DFT results

When the gas-phase dissociative ionization e⁻ + SnCl3(OAc) → SnCl3 + OAc⁺ (rearranged) + 2 e⁻ is calculated with ωB97M-V//ωB97X-D3(BJ) (remark: not checked against measurements), the thermochemical onset at 0 K is 11.29 eV.